We ran r²SCAN+rVV10 on the reaction SiH4(g) → SiH3* + H* (dissociative adsorption) at two neighbouring atoms of a step's edge (bare Si and bare Si) on 2×1-reconstructed Si(001) with unrebonded SB steps, otherwise H-terminated (A = 4.73 nm² per surface cell) and found that its length of the newly formed Si-Si bond in the product is 2.35 angstrom and its H-Si bond length of the newly formed bond in the product is 1.50 angstrom.